Formula  Space group  Case  experiment  Functional  Remark  Result
alpha-cristobalite silicon dioxide  -  (0 0 1) slab, 5.2 Å thick  SiO2 (amorphous): ionisation energy = 9.4 eV  GGA-PBE  -  E$_{vac}$ − E$_{VBM}$ 7.78 eV
TaWTe4  P-6m2  under -3% of biaxial strain in the (0001) plane  -  rev-vdW-DF2  doubtful  electronic DOS in a window of about ±0.4 eV centered on the Fermi energy 0.508 states/eV per atom
Zr$_4$CrN$_5$  Immm  -  -  PET-OMat-S (machine-learned potential)  -  lowest ω$_{opt}$(Γ) (< 0 if imaginary) 115.0 cm-1
EuY$_2$Se$_4$  I$\bar{4}$2d  neutral yttrium vacancy ($\mathrm{V_{Y}}$), pure-element reservoirs, 28-atom supercell  -  GGA-PBE  -  defect formation enthalpy ΔH$_f$ 4.65 eV
ordered W$_{0.5}$Mo$_{0.5}$SeTe  P3m1  (0001) biaxial strain, ε$_∥$ = +2.25%  -  rev-vdW-DF2  -  calculated largest energy gap near the Fermi level 0.652 eV; calculated HOMO-LUMO gap 0.652 eV
ordered Ta$_{0.25}$Nb$_{0.75}$Ru  Cmmm  (0 1 0) slab, 12.0 Å thick  -  GGA-PBE  -  electronic DOS in a window of about ±0.2 eV centered on the Fermi energy 0.898 states/eV per atom
Sc$_6$GaTe$_2$  P$\bar{6}$2m  -  -  r²SCAN  -  electronic DOS in a window of about ±0.4 eV centered on the Fermi energy 0.956 states/eV per atom
BaMg$_4$Si$_3$  P4/mmm  neutral silicon vacancy ($\mathrm{V_{Si}}$) (8-fold site), pure-element reservoirs, 32-atom supercell  -  GGA-PBE  -  defect formation enthalpy ΔH$_f$ 1.75 eV
MnFe  P4/mmm  -  -  MACE-MPA-0 (machine-learned potential)  -  heat of formation 0.04 eV atom⁻¹
TiSiC$_2$  P3m1  neutral titanium vacancy ($\mathrm{V_{Ti}}$) (site 1 of 3), pure-element reservoirs, 36-atom supercell  -  MACE-MPA-0 (machine-learned potential)  -  defect formation enthalpy ΔH$_f$ 6.13 eV
Ca$_3$Au  Pnma  (0 1 0) slab, 9.7 Å thick  -  LDA  doubtful  electronic DOS in a window of about ±0.2 eV centered on the Fermi energy 0.897 states/eV per atom
ScIn$_3$Ga$_2$N$_6$  Cm  -  -  GGA-PBE  -  volume 14.6 Å³ per atom
ordered Ag$_2$S$_{0.5}$Se$_{0.5}$  Amm2  bismuth-for-sulfur substitution ($\mathrm{Bi_{S}}$), 1 in every 4 substituted  -  PBE+D3(BJ)  doubtful: it includes the strain energy of another functional's geometry  energy of substitution 1.48 eV
TiNbGe$_4$  F222  (1 1 0) slab, 8.6 Å thick  -  GGA-PBEsol  -  electronic DOS in a window of about ±0.2 eV centered on the Fermi energy 0.694 states/eV per atom
GaAl2PAs2  Cm  neutral Cu interstitial, 36-atom cell, from the pure elements  -  MACE-MPA-0+D3(BJ) (machine-learned potential)  -  defect formation enthalpy ΔH$_f$ 1.17 eV
ordered MoS$_{0.5}$Te$_{1.5}$  P3m1  neutral sulfur vacancy ($\mathrm{V_{S}}$), pure-element reservoirs, 24-atom supercell  -  LDA  doubtful: it includes the strain energy of another functional's geometry  defect formation enthalpy ΔH$_f$ 3.94 eV
Li$_3$Cd  Fm$\bar{3}$m  (1 1 0) slab, 11.6 Å thick  -  GGA-PBE  doubtful: it includes the strain energy of another functional's geometry  surface energy 0.60 J m⁻²
ordered Ni$_2$Ge$_{0.5}$Si$_{0.5}$  Pmn2$_1$  bismuth-for-silicon substitution ($\mathrm{Bi_{Si}}$), 1 in every 4 substituted  -  rev-vdW-DF2  -  electronic DOS in a window of about ±0.4 eV centered on the Fermi energy 0.495 states/eV per atom
Nb$_5$V$_2$  C2/m  (1 0 0) slab, 13.9 Å thick  -  GGA-PBEsol  -  avg. NN distance r$_{NN}$ 2.575 Å; slab thickness between the outermost nuclei 12.56 Å; shortest interatomic distance 2.365 Å
CaV$_2$O$_6$ (calcium metavanadate)  C2/m  molybdenum-for-vanadium substitution ($\mathrm{Mo_{V}}$), dopant: Mo, 25%  -  GGA-PBE  -  net spin magnetic moment per cell 1 μ_B; largest local spin magnetic moment μ$_{spin}$ 0.363 μ_B
PdNiSi$_2$  Pmc2$_1$  (0 1 0) slab, 17.8 Å thick  -  GGA-PBEsol  -  electronic DOS in a window of about ±0.2 eV centered on the Fermi energy 0.417 states/eV per atom
SnS$_2$ (tin(IV) sulfide)  I$\bar{4}$2d  (1 1 0) slab, 11.7 Å thick  SnS2 (P-3m1): ionisation energy = 6.44 eV (single crystal, 300 K, slight surface contamination, possible band bending, XPS)  GGA-PBEsol  -  E$_{vac}$ − E$_{VBM}$ 6.46 eV
rutile GeO2  P42/mnm  (001) surface, 5.8 Å film  -  GGA-PBEsol  -  E$_{vac}$ − E$_{VBM}$ 8.15 eV
γ-titanium aluminide  P4/mmm  boron-for-aluminum substitution ($\mathrm{B_{Al}}$), dopant: B, 6.25%  -  r²SCAN  -  unit cell dimension a 2.803 Å; cell parameter along the c axis 4.001 Å; average distance from the dopant site to its 12 nearest neighbors 2.729 Å; lattice volume change on a per-atom basis -2.203 %